Simulation summary

cubic boron nitride, P<sub>B</sub> defect
functional: DD-RSH-CAM
remark: a charge may not be stable
ZPL energy for hole capture by the +1 charge state: 4.82 eV
Franck-Condon shift d<sub>FC</sub> for capture of a hole by a center of charge +1: 1.50 eV
average vibrational quantum for hole capture by a center of charge +1: 103 meV
HR factor S, lower limit (h⁺ capture, charge state +1): 14.5
classical barrier height E<sub>b</sub> for nonradiative h⁺ capture at q = +1: 1.85 eV
peak emission energy E<sub>em</sub> for hole capture at charge +1 (if radiative): 3.32 eV

wurtzite BeO (P63mc), N on O's site
functional: r²SCAN with HSE06 band edges
remark: this method missed its lab check on levels
zero-phonon line for electron capture in charge state 0: 6.72 eV
Franck–Condon relaxation energy on electron trapping by the 0 charge state: 1.47 eV
average phonon energy ⟨ħω⟩ for electron trapping at a defect of charge 0: 108 meV
lower bound on the Huang–Rhys factor S for electron capture in charge state 0: 13.6
configuration-coordinate crossing-point barrier for electron capture by the 0 charge state: 4.72 eV
FWHM at 300 K of the luminescence from electron capture by a centre of charge 0: 0.95 eV

gallium(III) antimonide-I, P<sub>Ga</sub> defect
functional: r²SCAN+rVV10 with HSE06 band edges
remark: an unsure finite-size correction
ZPL energy for hole capture by the 0 charge state: 0.51 eV

4H-carborundum (P6<sub>3</sub>mc), Zn<sub>Si</sub> defect, 2b site, CN = 4 (C), d<sub>avg</sub> = 1.89 Å
functional: DD-RSH-CAM
remark: a charge may not be stable
zero-phonon line for electron capture in charge state -1: 1.93 eV
Franck–Condon relaxation energy on electron trapping by the -1 charge state: 0.36 eV
average phonon energy ⟨ħω⟩ for electron trapping at a defect of charge -1: 77 meV
lower bound on the Huang–Rhys factor S for electron capture in charge state -1: 4.7
configuration-coordinate crossing-point barrier for electron capture by the -1 charge state: 1.70 eV
photoluminescence peak energy for radiative recombination of a conduction-band electron with the defect in charge state -1: 1.57 eV

monoclinic hafnium dioxide (P2<sub>1</sub>/c), N<sub>i</sub> defect
functional: DD-RSH-CAM
remark: a lower state may be missing; a charge may not be stable; this method missed its lab check on levels
zero-phonon line for electron capture in charge state 0: 3.41 eV
Franck–Condon relaxation energy on electron trapping by the 0 charge state: 1.77 eV
photoluminescence peak energy for radiative recombination of a conduction-band electron with the defect in charge state 0: 1.64 eV
FWHM at 300 K of the luminescence from electron capture by a centre of charge 0: 0.83 eV

zinc-blende aluminium phosphide (F-43m), Ta<sub>Al</sub> defect
functional: HSE
ZPL energy for hole capture by the 0 charge state: 1.32 eV
Franck-Condon shift d<sub>FC</sub> for capture of a hole by a center of charge 0: 0.19 eV
average vibrational quantum for hole capture by a center of charge 0: 42 meV
HR factor S, lower limit (h⁺ capture, charge state 0): 4.4
classical barrier height E<sub>b</sub> for nonradiative h⁺ capture at q = 0: 1.74 eV
peak emission energy E<sub>em</sub> for hole capture at charge 0 (if radiative): 1.14 eV

zinc-blende cadmium(II) sulfide, Sb<sub>Cd</sub> defect
functional: r²SCAN with HSE06 band edges
zero-phonon line for electron capture in charge state +2: 1.65 eV
Franck–Condon relaxation energy on electron trapping by the +2 charge state: 0.54 eV
average phonon energy ⟨ħω⟩ for electron trapping at a defect of charge +2: 34 meV
lower bound on the Huang–Rhys factor S for electron capture in charge state +2: 15.7
configuration-coordinate crossing-point barrier for electron capture by the +2 charge state: 0.57 eV
FWHM at 300 K of the luminescence from electron capture by a centre of charge +2: 0.42 eV

diamond-cubic germanium (Fd-3m), Pt<sub>Ge</sub> defect
functional: r²SCAN with HSE06 band edges
remark: an unsure finite-size correction; this method missed its lab check on levels
ZPL energy for hole capture by the -1 charge state: 0.48 eV

diamond cubic Si (Fd-3m), Ce on Si's site
functional: r²SCAN with HSE06 band edges
remark: not converged with the cell's size; a charge may not be stable; not checked against measurements
ZPL energy for hole capture by the 0 charge state: 0.66 eV

2H-molybdenum(IV) selenide (P6<sub>3</sub>/mmc), Mg<sub>Mo</sub> defect
functional: DD-RSH-CAM
ZPL energy for hole capture by the -2 charge state: 1.00 eV
Franck-Condon shift d<sub>FC</sub> for capture of a hole by a center of charge -2: 0.05 eV
peak emission energy E<sub>em</sub> for hole capture at charge -2 (if radiative): 0.95 eV
emission bandwidth at 300 K for hole capture by a center of charge -2: 0.12 eV

Si2ON2 (Cmc21), Cu on Si's site
functional: HSE
remark: this method missed its lab check on levels
zero-phonon line for electron capture in charge state -1: 3.99 eV
Franck–Condon relaxation energy on electron trapping by the -1 charge state: 0.70 eV
average phonon energy ⟨ħω⟩ for electron trapping at a defect of charge -1: 111 meV
lower bound on the Huang–Rhys factor S for electron capture in charge state -1: 6.3
configuration-coordinate crossing-point barrier for electron capture by the -1 charge state: 3.89 eV
photoluminescence peak energy for radiative recombination of a conduction-band electron with the defect in charge state -1: 3.29 eV

Al<sub>7</sub>GaN<sub>8</sub> (Cm), Ti<sub>Al</sub> defect, ordered-alloy cell, site 4b, N coordination number 4, mean interatomic distance to these N atoms 1.89 Å
functional: HSE
remark: this method missed its lab check on levels
ZPL energy for hole capture by the 0 charge state: 3.51 eV
Franck-Condon shift d<sub>FC</sub> for capture of a hole by a center of charge 0: 0.79 eV
average vibrational quantum for hole capture by a center of charge 0: 86 meV
HR factor S, lower limit (h⁺ capture, charge state 0): 9.1
classical barrier height E<sub>b</sub> for nonradiative h⁺ capture at q = 0: 2.35 eV
peak emission energy E<sub>em</sub> for hole capture at charge 0 (if radiative): 2.72 eV

tetragonal barium titanium oxide (P4mm), Cr<sub>Ti</sub> defect
functional: DD-RSH-CAM
remark: the perfect host is probably unstable at 0 K; a charge may not be stable; this method missed its lab check on levels
zero-phonon line for electron capture in charge state 0: 3.39 eV
Franck–Condon relaxation energy on electron trapping by the 0 charge state: 1.58 eV
average phonon energy ⟨ħω⟩ for electron trapping at a defect of charge 0: 80 meV
lower bound on the Huang–Rhys factor S for electron capture in charge state 0: 19.7
configuration-coordinate crossing-point barrier for electron capture by the 0 charge state: 0.52 eV
photoluminescence peak energy for radiative recombination of a conduction-band electron with the defect in charge state 0: 1.81 eV

GeSi3 (P-4m2), Fe on Si's site, an ordered alloy, on the 2g site with 2 Si + 2 Ge neighbours at a mean 2.38 Å
functional: HSE
remark: this method missed its lab check on levels
zero-phonon line for electron capture in charge state 0: 0.57 eV
Franck–Condon relaxation energy on electron trapping by the 0 charge state: 0.09 eV
average phonon energy ⟨ħω⟩ for electron trapping at a defect of charge 0: 38 meV
lower bound on the Huang–Rhys factor S for electron capture in charge state 0: 2.5
configuration-coordinate crossing-point barrier for electron capture by the 0 charge state: 0.62 eV
photoluminescence peak energy for radiative recombination of a conduction-band electron with the defect in charge state 0: 0.48 eV

B-niobia, H<sub>O</sub> defect, 8f Wyckoff site, 2 Nb neighbours, mean distance 1.94 Å
functional: DD-RSH-CAM
remark: this method missed its lab check on levels
ZPL energy for hole capture by the 0 charge state: 4.15 eV
Franck-Condon shift d<sub>FC</sub> for capture of a hole by a center of charge 0: 1.01 eV
average vibrational quantum for hole capture by a center of charge 0: 95 meV
HR factor S, lower limit (h⁺ capture, charge state 0): 10.6
classical barrier height E<sub>b</sub> for nonradiative h⁺ capture at q = 0: 2.42 eV
peak emission energy E<sub>em</sub> for hole capture at charge 0 (if radiative): 3.14 eV

rutile germanium oxide (P4<sub>2</sub>/mnm), Mg<sub>Ge</sub> defect
functional: r²SCAN with HSE06 band edges + a polaron self-interaction correction
zero-phonon line for electron capture in charge state -1: 2.43 eV
Franck–Condon relaxation energy on electron trapping by the -1 charge state: 1.15 eV
average phonon energy ⟨ħω⟩ for electron trapping at a defect of charge -1: 65 meV
lower bound on the Huang–Rhys factor S for electron capture in charge state -1: 17.8
configuration-coordinate crossing-point barrier for electron capture by the -1 charge state: 0.36 eV
FWHM at 300 K of the luminescence from electron capture by a centre of charge -1: 0.70 eV

cubic zinc telluride, N<sub>i</sub> defect
functional: HSE
remark: a lower state may be missing; this method missed its lab check on levels
zero-phonon line for electron capture in charge state 0: 1.26 eV
Franck–Condon relaxation energy on electron trapping by the 0 charge state: 0.31 eV
average phonon energy ⟨ħω⟩ for electron trapping at a defect of charge 0: 25 meV
lower bound on the Huang–Rhys factor S for electron capture in charge state 0: 12.2
configuration-coordinate crossing-point barrier for electron capture by the 0 charge state: 0.74 eV
photoluminescence peak energy for radiative recombination of a conduction-band electron with the defect in charge state 0: 0.96 eV

InAl7N8 (Cm), interstitial Co, an ordered alloy
functional: DD-RSH-CAM
remark: a lower state may be missing; this method missed its lab check on levels
ZPL energy for hole capture by the +1 charge state: 2.73 eV
Franck-Condon shift d<sub>FC</sub> for capture of a hole by a center of charge +1: 0.64 eV
peak emission energy E<sub>em</sub> for hole capture at charge +1 (if radiative): 2.09 eV
emission bandwidth at 300 K for hole capture by a center of charge +1: 0.60 eV

Al<sub>7</sub>BN<sub>8</sub> (Cm), Ti<sub>Al</sub> defect, ordered-alloy cell, site 4b, N coordination number 4, mean interatomic distance to these N atoms 1.90 Å
functional: DD-RSH-CAM
remark: this method missed its lab check on levels
ZPL energy for hole capture by the 0 charge state: 3.51 eV
Franck-Condon shift d<sub>FC</sub> for capture of a hole by a center of charge 0: 0.94 eV
average vibrational quantum for hole capture by a center of charge 0: 90 meV
HR factor S, lower limit (h⁺ capture, charge state 0): 10.4
classical barrier height E<sub>b</sub> for nonradiative h⁺ capture at q = 0: 1.76 eV
peak emission energy E<sub>em</sub> for hole capture at charge 0 (if radiative): 2.57 eV

beta-trisilicon tetranitride, Mg<sub>i</sub> defect
functional: r²SCAN with HSE06 band edges
remark: a lower state may be missing
ZPL energy for hole capture by the +1 charge state: 4.31 eV
Franck-Condon shift d<sub>FC</sub> for capture of a hole by a center of charge +1: 0.80 eV
average vibrational quantum for hole capture by a center of charge +1: 74 meV
HR factor S, lower limit (h⁺ capture, charge state +1): 10.8
classical barrier height E<sub>b</sub> for nonradiative h⁺ capture at q = +1: 3.83 eV
emission bandwidth at 300 K for hole capture by a center of charge +1: 0.61 eV

t-zirconium oxide, Bi<sub>Zr</sub> defect
functional: r²SCAN with HSE06 band edges
remark: this method missed its lab check on levels
zero-phonon line for electron capture in charge state +1: 3.43 eV
Franck–Condon relaxation energy on electron trapping by the +1 charge state: 0.99 eV
average phonon energy ⟨ħω⟩ for electron trapping at a defect of charge +1: 75 meV
lower bound on the Huang–Rhys factor S for electron capture in charge state +1: 13.2
configuration-coordinate crossing-point barrier for electron capture by the +1 charge state: 1.51 eV
FWHM at 300 K of the luminescence from electron capture by a centre of charge +1: 0.67 eV

molybdenite (molybdenum(IV) sulfide) (P6<sub>3</sub>/mmc), Bi<sub>Mo</sub> defect
functional: r²SCAN+rVV10 with HSE06 band edges
remark: this method missed its lab check on levels
zero-phonon line for electron capture in charge state 0: 0.93 eV
Franck–Condon relaxation energy on electron trapping by the 0 charge state: 0.02 eV
FWHM at 300 K of the luminescence from electron capture by a centre of charge 0: 0.08 eV

2H-tungsten disulphide, As<sub>i</sub> defect
functional: r²SCAN+rVV10 with HSE06 band edges
remark: a lower state may be missing
zero-phonon line for electron capture in charge state +1: 0.88 eV
Franck–Condon relaxation energy on electron trapping by the +1 charge state: 0.21 eV
FWHM at 300 K of the luminescence from electron capture by a centre of charge +1: 0.25 eV

rhombohedral yttrium oxide fluoride, B<sub>O</sub> defect
functional: r²SCAN with HSE06 band edges
ZPL energy for hole capture by the +1 charge state: 4.08 eV
Franck-Condon shift d<sub>FC</sub> for capture of a hole by a center of charge +1: 1.33 eV
average vibrational quantum for hole capture by a center of charge +1: 80 meV
classical barrier height E<sub>b</sub> for nonradiative h⁺ capture at q = +1: 1.41 eV
emission bandwidth at 300 K for hole capture by a center of charge +1: 0.80 eV